1. elemental silicon, complex formed by a single vacancy and a single vacancy, charge +1, spin 1/2, about C2h symmetry, nucleus: Si with 4 Si at 2.35 to 2.37 Å, 3.8 Å from the atom with the most spin, mean of 2 alike: r2SCAN on HSE06 geometries (remark: the ground state is unsure; not the lowest state that a search found) net spin within the atom's Voronoi cell 0.024 electrons